DFT results

potassium strontium zirconium selenide K2SrZrSe4 (space group P2/m) by r2SCAN+rVV10 shifted to the HSE06 gap → RI at 589 nm (41° from the c axis) 2.46, refractive index along the b axis at 589 nm 2.77, index of refraction at 589 nm along a principal axis tilted 24° from a 2.84